Computed values

Crystal	System	Method	Remark	Result
amorphous In-Ga-Zn oxide (In:Ga:Zn = 3:1:2)	Zn atom (bonded to 4 O at 1.91 to 2.06 Å), defect-free, quenched sample 2	r2SCAN	such values missed their lab check; a learned potential made the glass	zinc-67 quadrupolar coupling C_Q 25.3 MHz; EFG asymmetry parameter η 0.42
hydrogen interstitial defect in a-Ga-Zn-O, Ga/Zn = 2/1	mean over samples	HSE06	a learned potential made the glass; the activation energy is too high, to judge by measurements	long-range diffusion barrier relative to the most stable site, q = +1 1.33 eV
indium gallium oxide (amorphous, 2 In per 1 Ga)	H atom (of a hydroxyl; nearest O at 0.979 and 2.02 Å; its O has Ga at 1.83 Å (which has 4 O), In at 2.16 Å (6 O)) at interstitial H (charge -1; as a hydroxyl; nearest metals Ga at 2.3 Å, In at 2.6 Å, Ga at 2.7 Å, In at 3.0 Å and Ga at 3.5 Å)	r2SCAN	such values missed their lab check, which had only other elements; a learned potential made the glass; it may ionize in a larger cell; metals trap two of the electrons, and in HSE06 such forms are almost never as stable as charge +1; includes a lasting rearrangement of the glass	²H C_Q 0.253 MHz; EFG asymmetry parameter η 0.06
a-InGaZnO (In:Ga:Zn = 2:1:2)	O atom (bonded to 1 In, 1 Ga and 2 Zn; 2.69 Å from the defect) at interstitial H (charge +1; as a hydroxyl; nearest metals Zn at 2.4 Å, In at 2.5 Å, Ga at 2.5 Å, Ga at 2.5 Å and Zn at 2.6 Å)	HSE06 on r2SCAN geometries	such values missed their lab check; a learned potential made the glass	¹⁷O C_Q -1.87 MHz
InGaZnO4 in the amorphous state	O atom (bonded to 1 Ga and 2 Zn; 3.24 Å from the defect) at interstitial H (charge +1; as a hydroxyl; nearest metals In at 2.5 Å, Ga at 2.6 Å, Ga at 2.7 Å, Zn at 2.7 Å and In at 3.0 Å)	r2SCAN	such values missed their lab check; a learned potential made the glass	¹⁷O C_Q 4.90 MHz; EFG asymmetry parameter η 0.47
antipolar orthorhombic (Pbca) Hf0.5Zr0.5O2 with Ce on 25% of the cation sites	stress-free, one quasi-random Hf12Zr12Ce8O64 cell	PBEsol	-	minimum pseudocubic lattice parameter 5.135 Å; pseudocubic lattice parameter b_pc, with a_pc ≤ b_pc ≤ c_pc 5.165 Å; length of the longest pseudocubic cell edge 5.295 Å
α-cristobalite SiO2(101) slab with single (Q3) silanols at a coverage of 4.9 nm⁻²	Hf atom (in C5H7HfO2; bonded to 2 O and 5 C, and to O of the surface) of the adsorbed product of the step O-Hf(C5H5)(NMe2)(OH)* + H2O → O-Hf(C5H5)(OH)2* + HNMe2 (earlier: HfCp(NMe2)3 binds at O-H and loses NMe2 as HNMe2, then H2O replaces the grafted group's NMe2 with OH, releasing HNMe2), coverage 0.61 per nm²	HSE06 ΔSCF on r2SCAN+rVV10 geometries	not checked against measurements; the product may have lower forms; less sure for a transition metal in a compound	hafnium 4f7/2 binding energy minus that of hafnium bonded to 3 nitrogen and 5 carbon atoms in gaseous HfCp(NMe2)3 1.94 eV
otherwise H-passivated AlN(0001) slab with the 2×2 N-adatom structure	reaction Cl* + H* → HCl(g) (recombinative desorption) at an adatom and the nearest rest atom (N-H and Al-Cl), 1.00 nm² cell	RPBE//r2SCAN+rVV10	not checked against measurements	ΔE to the non-interacting products (reaction energy) 4.20 eV
Al vacancy on Al-terminated D513 Ni2Al3(10-10)	ideal cut, lowest-energy termination	r2SCAN	not checked against measurements	ν_0 across [010] from the Vineyard formula 230 THz; magnitude of the imaginary frequency at the saddle point, across [010] 0.9 THz
the gas-phase dissociative electron attachment e⁻ + BF(NH2) → B(NH2) + F⁻	-	r2SCAN-D4//ωB97X-D3(BJ)	not checked against measurements	thermochemical threshold E_th(0 K) 2.65 eV
amorphous AlF3	reaction Al(hfac)2* + F* → Al vacancy + AlF(hfac)2(g) at a top Al atom (originally bonded to 5 F), 1.39 nm² cell	ωB97M-V//r2SCAN+rVV10	not checked against measurements; crowded by its periodic images; one site of one small amorphous model	desorption energy of the etching product 3.83 eV
reaction Al(Me-amd)(CH3)2* → Al(Me-amd)(CH3)* + CH3* on Cu(111)	Me-amd: N,N'-dimethylacetamidinate	r2SCAN+rVV10//rev-vdW-DF2	the same calculation in rev-vdW-DF2 missed its lab check	activation energy from the adsorbed reactant 0.39 eV; E_a,app (from the gas-phase reactant) -1.00 eV